- YMoB4 [Pbam]: Boltzmann equation in r²SCAN share of the lattice thermal conductivity that is tunnelling between modes at 300 K by the Boltzmann equation in r2SCAN 0.67 %, ratio of the best direction's lattice thermal conductivity to the worst's at 300 K by the Boltzmann equation in r2SCAN 1.25, lattice thermal conductivity in its worst direction at 300 K by the Boltzmann equation in r2SCAN 39.16 W/(m K), mean width of the phonons, as a share of their frequency, at 300 K by the Boltzmann equation in r2SCAN 0.39 %, mean lattice thermal conductivity at 300 K by the Boltzmann equation in r2SCAN 43.56 W/(m K)
- CuGaCr4Te8 [F-43m]: Boltzmann equation in r²SCAN share of the lattice thermal conductivity that is tunnelling between modes at 300 K by the Boltzmann equation in r2SCAN 2.00 %, mean width of the phonons, as a share of their frequency, at 300 K by the Boltzmann equation in r2SCAN 1.10 %
- chalcopyrite CdSiAs2 [I-42d]: Boltzmann equation in r²SCAN share of the lattice thermal conductivity that is tunnelling between modes at 300 K by the Boltzmann equation in r2SCAN 1.52 %, ratio of the best direction's lattice thermal conductivity to the worst's at 300 K by the Boltzmann equation in r2SCAN 1.11, lattice thermal conductivity in its worst direction at 300 K by the Boltzmann equation in r2SCAN 7.14 W/(m K), mean width of the phonons, as a share of their frequency, at 300 K by the Boltzmann equation in r2SCAN 0.99 %, mean lattice thermal conductivity at 300 K by the Boltzmann equation in r2SCAN 7.66 W/(m K)
- KMgBO3 [P213]: Boltzmann equation in r²SCAN share of the lattice thermal conductivity that is tunnelling between modes at 300 K by the Boltzmann equation in r2SCAN 15.78 %, ratio of the best direction's lattice thermal conductivity to the worst's at 300 K by the Boltzmann equation in r2SCAN 1.00, lattice thermal conductivity in its worst direction at 300 K by the Boltzmann equation in r2SCAN 2.43 W/(m K), mean width of the phonons, as a share of their frequency, at 300 K by the Boltzmann equation in r2SCAN 3.10 %, mean lattice thermal conductivity at 300 K by the Boltzmann equation in r2SCAN 2.43 W/(m K)
- BaCu2SnSe4 [Ama2]: Boltzmann equation in r²SCAN share of the lattice thermal conductivity that is tunnelling between modes at 300 K by the Boltzmann equation in r2SCAN 13.14 %, ratio of the best direction's lattice thermal conductivity to the worst's at 300 K by the Boltzmann equation in r2SCAN 1.41, lattice thermal conductivity in its worst direction at 300 K by the Boltzmann equation in r2SCAN 0.96 W/(m K), mean width of the phonons, as a share of their frequency, at 300 K by the Boltzmann equation in r2SCAN 4.93 %, mean lattice thermal conductivity in r2SCAN at 300 K 1.17 W/(m K)
- AgCuHgSnTe4 [I-4]: Boltzmann equation in r²SCAN share of the lattice thermal conductivity that is tunnelling between modes at 300 K by the Boltzmann equation in r2SCAN 4.60 %, mean width of the phonons, as a share of their frequency, at 300 K by the Boltzmann equation in r2SCAN 4.13 %
- CaZn2(PO4)2 [P-1]: Boltzmann equation in r²SCAN share of the lattice thermal conductivity that is tunnelling between modes at 300 K by the Boltzmann equation in r2SCAN 17.24 %, ratio of the best direction's lattice thermal conductivity to the worst's at 300 K by the Boltzmann equation in r2SCAN 1.45, lattice thermal conductivity in its worst direction at 300 K by the Boltzmann equation in r2SCAN 1.76 W/(m K), mean width of the phonons, as a share of their frequency, at 300 K by the Boltzmann equation in r2SCAN 3.52 %, mean lattice thermal conductivity at 300 K by the Boltzmann equation in r2SCAN 2.15 W/(m K), mean lattice thermal conductivity in r2SCAN at 300 K in grains of 20 nm 1.16 W/(m K)
- Hf(CN2)2 [Pbcn]: Boltzmann equation in r²SCAN share of the lattice thermal conductivity that is tunnelling between modes at 300 K by the Boltzmann equation in r2SCAN 18.47 %, ratio of the best direction's lattice thermal conductivity to the worst's at 300 K by the Boltzmann equation in r2SCAN 1.92, lattice thermal conductivity in its worst direction at 300 K by the Boltzmann equation in r2SCAN 1.44 W/(m K), mean width of the phonons, as a share of their frequency, at 300 K by the Boltzmann equation in r2SCAN 3.59 %, mean lattice thermal conductivity in r2SCAN at 300 K 1.9 W/(m K)
- double perovskite La2MgPtO6: Boltzmann equation in r²SCAN share of the lattice thermal conductivity that is tunnelling between modes at 300 K by the Boltzmann equation in r2SCAN 7.07 %, ratio of the best direction's lattice thermal conductivity to the worst's at 300 K by the Boltzmann equation in r2SCAN 1.29, lattice thermal conductivity in its worst direction at 300 K by the Boltzmann equation in r2SCAN 4.27 W/(m K), mean width of the phonons, as a share of their frequency, at 300 K by the Boltzmann equation in r2SCAN 2.23 %, mean lattice thermal conductivity at 300 K by the Boltzmann equation in r2SCAN 5.01 W/(m K)
- stannite Cu2BeSnS4: Boltzmann equation in r²SCAN share of the lattice thermal conductivity that is tunnelling between modes at 300 K by the Boltzmann equation in r2SCAN 2.00 %, ratio of the best direction's lattice thermal conductivity to the worst's at 300 K by the Boltzmann equation in r2SCAN 1.05, lattice thermal conductivity in its worst direction at 300 K by the Boltzmann equation in r2SCAN 6.88 W/(m K), mean width of the phonons, as a share of their frequency, at 300 K by the Boltzmann equation in r2SCAN 2.30 %, mean lattice thermal conductivity in r2SCAN at 300 K 7.1 W/(m K)
- BaLaCuTe3 [Pnma]: Boltzmann equation in r²SCAN share of the lattice thermal conductivity that is tunnelling between modes at 300 K by the Boltzmann equation in r2SCAN 16.78 %, ratio of the best direction's lattice thermal conductivity to the worst's at 300 K by the Boltzmann equation in r2SCAN 2.21, lattice thermal conductivity in its worst direction at 300 K by the Boltzmann equation in r2SCAN 0.65 W/(m K), mean width of the phonons, as a share of their frequency, at 300 K by the Boltzmann equation in r2SCAN 3.93 %, mean lattice thermal conductivity in r2SCAN at 300 K 0.964 W/(m K)
- ordered MgSe0.75S0.25 [R3m]: Boltzmann equation in r²SCAN share of the lattice thermal conductivity that is tunnelling between modes at 300 K by the Boltzmann equation in r2SCAN 0.97 %, ratio of the best direction's lattice thermal conductivity to the worst's at 300 K by the Boltzmann equation in r2SCAN 1.47, lattice thermal conductivity in its worst direction at 300 K by the Boltzmann equation in r2SCAN 12.90 W/(m K), mean width of the phonons, as a share of their frequency, in r2SCAN at 300 K 0.7 %, mean lattice thermal conductivity at 300 K by the Boltzmann equation in r2SCAN 16.95 W/(m K)